First-principles data

With HSE06, we obtain for C on N's site next to C on N's site in Si2N2O (space group Cmc21) (charge +1, spin 1/2, about C1 symmetry, nucleus: Si with 1 O at 1.62 Å, 2 N at 1.71 to 1.72 Å and 1 C at 1.83 Å, 1.83 Å from the atom with the most spin) (remark: this charge is never the stable one; the isotropic part lacks core polarization) an isotropic ²⁹Si hyperfine parameter A_iso of 26.9 MHz and a ²⁹Si dipolar hyperfine coupling T (A∥ = a_iso + 2T) of -1.14 MHz.

With DD-PBE0 on HSE06 geometries, we obtain for In on Si's site next to In on Si's site in diamond cubic Si (space group Fd-3m) (charge -1, spin 1/2, about D3d symmetry, nucleus: Si with 3 Si at 2.33 to 2.34 Å and 1 In at 2.51 Å, 2.51 Å from the atom with the most spin, mean of 6 alike) (remark: the isotropic part lacks core polarization) an isotropic ²⁹Si hyperfine parameter A_iso of -3.35 MHz and a ²⁹Si dipolar hyperfine coupling T (A∥ = a_iso + 2T) of -3.01 MHz.

With DD-PBE0 on HSE06 geometries, we obtain for N on C's site next to O on C's site in 4H-SiC (space group P63mc) (4H polytype, charge 0, spin 1/2, on the hexagonal site of C and the quasi-cubic site of C, about Cs symmetry, nucleus: Si with 2 C at 1.87 Å and 1 Si at 2.47 Å, with the most spin) (remark: this charge is never the stable one; the isotropic part lacks core polarization) an isotropic ²⁹Si hyperfine parameter A_iso of -642 MHz and a ²⁹Si dipolar hyperfine coupling T (A∥ = a_iso + 2T) of -57.0 MHz.

With HSE06, we obtain for the Oᵢ-Ge_Si complex in quartz (silica) (space group P3₂21) (charge +1, spin 1/2, about C1 symmetry, nucleus: Si with 4 O at 1.57 to 1.76 Å, 2.47 Å from the atom with the most spin) (remark: the isotropic part lacks core polarization) an isotropic ²⁹Si hyperfine parameter A_iso of 8.87 MHz and a ²⁹Si dipolar hyperfine coupling T (A∥ = a_iso + 2T) of -1.12 MHz.